Q: What does DFT-PBEsol give for vacancy-assisted diffusion of substitutional Cl on O sites in rhombohedral perovskite lanthanum aluminate (path: the lowest for long-range travel, charge +3) (remark: rough, as the host's stress is far from linear; the pair may not be bound; a rival form or path lies close; an unconfirmed saddle; not checked against measurements)?
A: The activation volume for migration (positive when the barrier increases with pressure) is 2.3 Å³, the dE_m/dε for in-plane biaxial strain, (001) plane (ε > 0 in tension) is -69 meV/%, the lower limit over orientations of the slope of hopping barrier versus tensile strain, uniaxial loading along [100] is -69 meV/% and the maximum strain derivative of the migration barrier over orientations, uniaxial stress along [100] (tensile strain positive) is 44 meV/%.